4H-SiC [P63mc], Nb on Si's site, 4H polytype, charge -1, spin 1, on the quasi-cubic site of Si, about C3v symmetry, nucleus: Si with 4 C at 1.84 to 1.92 Å, 2.9 Å from the atom with the most spin, mean of 3 alike by PBEsol on HSE06 geometries (remark: the isotropic part lacks core polarization) => isotropic ²⁹Si hyperfine coupling a -28.6 MHz, axial ²⁹Si hyperfine coupling b (A∥ = a + 2b) -0.22 MHz
Si, Co_i–Sn_Si, charge +1, spin 1, about C2v symmetry, nucleus: Si with 4 Si at 2.35 to 2.39 Å and 1 Co at 2.40 Å, 2.4 Å from the atom with the most spin, mean of 2 alike by DD-PBE0 on HSE06 geometries (remark: the isotropic part lacks core polarization) => isotropic ²⁹Si hyperfine coupling a -4.27 MHz, axial ²⁹Si hyperfine coupling b (A∥ = a + 2b) 1.78 MHz